[DFT (LDA)] Bi1 Ga1 S1 (space group C2/m): electronic density of states near the Fermi level (within about 0.4 eV) = 0.064 states/eV per atom
[DFT (r2SCAN)] Ge4 Hf1 Ta4 Ti2 Zr1 (space group Amm2): electronic density of states near the Fermi level (within about 0.4 eV) = 0.507 states/eV per atom